Calculated properties

crystal	symmetry	theory	result	experiment
IrCa₂O₄	I4₁/acd	DFT-r2SCAN	density 6.33 g/cm³	-
UNa₃S₄	Cmmm	DFT-r2SCAN	electron density of states mass 9.5 m_e; effective density of conduction states at 300 K 7.3e+20 per cm³; distance to the next conduction band of its spin 0.00 eV; hole density of states mass 31 m_e; effective density of valence states at 300 K 4.3e+21 per cm³; distance to the next valence band of its spin 0.27 eV	-
Zn₅Pt₃La₂	Ibam	DFT-r2SCAN	permittivity at 633 nm (ε1) -7.6; permittivity at 633 nm (ε2) 16	-
Ir₄Cr₃W	I4/mmm	DFT-r2SCAN	sizes of spin moments (with spin-orbit coupling, W) 0.22 μB	-
Y4P3S	I4/mmm	DFT-r2SCAN	unscreened plasma energy of free electrons 3.91 eV; least unscreened plasma energy over polarisations 3.73 eV; lowest plasmon 1.27 eV; width of clear window above plasmon 0.31 eV; sunlight absorbed by an opaque piece 62 %; daylight through a 10 nm film 53 %	-
Fe₂CaO₄	Cmcm	r2SCAN+U	computed band gap 2.09 eV	Fe2CaO4 (orthorhombic, Pnma): band gap = 1.9 eV
PaCu₂K₂Te₄	C2/m	DFT-HSE06	computed band gap 1.05 eV	-
FeOTe	Pmma	r2SCAN+rVV10	electrons per atom (filled shells, Fe 3d) 6.1; band centre from the Fermi level (filled shells, Fe 3d) -4.04 eV; electrons per atom (filled shells, O 2p) 5.2; band centre from the Fermi level (filled shells, O 2p) -4.64 eV; electrons per atom (filled shells, Te 5s) 1.9; band centre from the Fermi level (filled shells, Te 5s) -11.77 eV	-
Ce₂CaPN₅	I4/mcm	DFT-r2SCAN	nearest neighbours (P–N) 1.65 Å; nearest neighbours (Ce–N) 2.32 Å; nearest neighbours (Ca–N) 2.64 Å	-
TlPbF3	R3c	DFT-HSE06	computed least direct gap 4.89 eV; computed band gap with spin-orbit coupling 4.41 eV; computed least direct gap with spin-orbit coupling 4.59 eV	-
PrMo6Se8	R-3	DFT-r2SCAN	mean interband ε2 from 800 to 2500 nm 3.8	-
Pb₂O₃	Pmn2₁	DFT-r2SCAN	distance to the next valence band 0.00 eV	-